{"formula": "rhombohedral KCdI3", "sg": "R3c", "xc": "vdW-DF3-opt2", "V/N [Å³/atom]": 39.0}
{"formula": "orthorhombic Na4Mg5Se5Cl4", "sg": "Pmn21", "case": "NM calculation", "xc": "DFT-r2SCAN", "V/N [Å³/atom]": 26.2}